Simulation summary

With DFT-PBE, we obtain for monoclinic Hg2ZnTe2S (space group No. 8) a mean separation ⟨d⟩ between tellurium and its 4 closest neighbors of 2.794 angstrom and a mean separation ⟨d⟩ between sulfur and its 4 closest neighbors of 2.568 angstrom.
With DFT-PBEsol, we obtain for the neutral H_{i} defect in zinc-blende AlP (space group No. 216) (54-atom cell, P-rich) (remark: doubtful) an E_form of 1.69 eV.